SG4 predicts that AlGa [Cmcm] (remark: without LO-TO splitting) has a top zone-centre optical mode of 282 cm^-1. r²SCAN+D3(BJ) gives InGa3S4 [R3m] (at 8 GPa) a unit-cell edge length a of 3.524 angstrom, a length of lattice vector c of 43.87 angstrom, a ρ of 4.776 g cm⁻³, a nearest-neighbor distance averaged over all atoms of 2.327 angstrom, a shortest Ga–neighbor distance in the first coordination shell of 2.290 angstrom and a maximum first-shell bond length around gallium of 2.539 angstrom. LDA gives NiFe2Se4 [C2/m] a density of states within about 0.2 eV of the Fermi energy of 1.030 states/eV per atom, a DOS spin polarization near EF of -41.05 % and a largest on-site spin moment of 1.913 μ_B. PBEsol gives MoAu3 [R-3m] a C33 of 280.4 GPa, a C44 of 39.21 GPa, a VRH Poisson's ratio of 0.427, a longitudinal sound velocity vl (polycrystalline) of 3.720 km s⁻¹, a polycrystalline shear wave velocity of 1.329 km s⁻¹ and a θD from the mean sound velocity of 176.6 K.